Computed values

MgInAlTe₄ (I4̄)
functional: r²SCAN+rVV10
theoretical band gap: 1.85 eV

Pd₂IBr₃ (C2)
functional: HSE06+D3
volume: 26.2 Å³/atom

HfRuGe (P6̄2m)
functional: r2SCAN
theoretical band gap: 0.00 eV

URuP (Pnma)
functional: r2SCAN
formation energy: -0.89 eV/atom

EuAs₂O₄ (C2/m)
functional: r2SCAN
formation energy: -1.88 eV/atom

Ba₂SrMoO₆ (P2₁/c)
functional: PBEsol
density: 5.96 g/cm³

Li₄Ni₃GaGe₂ (R3m)
functional: r2SCAN
density: 5.55 g/cm³
energy above competing phases: 40 meV/atom
cohesive energy: 3.44 eV/atom
states at Fermi level: 0.38 per eV per atom

CsRb₃Se₂ (Pmc2₁)
functional: HSE06
theoretical least direct gap: 2.82 eV

CsAgCdS2 (Cmme)
functional: r²SCAN+rVV10
volume: 27.6 Å³/atom

Cs₂HfSe₃ (Cmcm)
functional: r2SCAN
formation energy: -1.62 eV/atom

Li₂ZrTeO₆ (R3)
functional: HSE06
theoretical least direct gap: 5.27 eV

VCl₃ (P1̄)
functional: r²SCAN+U+rVV10
density: 2.83 g/cm³
energy above competing phases: -68 meV/atom
expt.: VCl3 (R-3): density 2.87 g/cm³ (X-ray density)

Be₂PtS₃ (P4₂/mmc)
functional: r2SCAN
density: 5.40 g/cm³
energy above competing phases: 34 meV/atom
cohesive energy: 4.65 eV/atom

Li2MgS2 (P-3m1)
functional: r2SCAN
net magnetic moment: 0.00 μB/atom

LaB₃O₆ (P2₁)
functional: r2SCAN
shear modulus: 113 GPa
Young's modulus: 274 GPa

PdSe2I (Pmma)
functional: r2SCAN
formation energy: -0.22 eV/atom